* Fr5HF4 (I4/m): r2SCAN+rVV10 formation energy -2.31 eV per atom
* Ti10CuSn6 (P-31m): r2SCAN formation energy -0.37 eV per atom
* K2CeHfS4 (P2/m): r2SCAN+rVV10 formation energy -1.88 eV per atom
* SrLaSn2 (Pmc21): r2SCAN formation energy -0.81 eV per atom